Computed values

BaIrF6 in R-3m / r2SCAN / site-projected magnetic moment of Ir: 0.51 μB